DFT results

## ordered Ta$_{0.5}$Nb$_{0.5}$Pd$_{2}$ (space group Cmmm)
MS-B86bl results
remark: doubtful: it includes the strain energy of another functional's geometry
alloy formation enthalpy from the I4/mmm parent compounds TaPd$_{2}$ and NbPd$_{2}$: -0.543 meV atom⁻¹